{"formula": "KPdAu3C6N6", "sg": "P312", "xc": "PBEsol", "mean atomic volume [Å³/atom]": 17.7}